Calculated properties

La₂AlGaSe₆ (lanthanum aluminum gallium selenide) in P4/mmm by MACE-MPA-0 (machine-learned potential) -> atomic volume 24.2 Å^3/atom
InBi intermetallic in R3̄m by MACE-MPA-0 (machine-learned potential) -> θ_D from the mean sound velocity 83.69 K; vs experiment: InBi (B10 tetragonal, P4/nmm): Debye temperature 140 K (calorimetric, low-temperature limit)
TiTaO4 in Pmn21, on the lattice of TiVO4 by SCAN -> magnetic moment per atom 0.08 μB/atom
TiWN₂ (titanium tungsten nitride) in P6̄m2, (0001) biaxial strain, ε = +2% by r2SCAN meta-GGA -> avg. Fermi velocity v_F 2.806 10⁵ m/s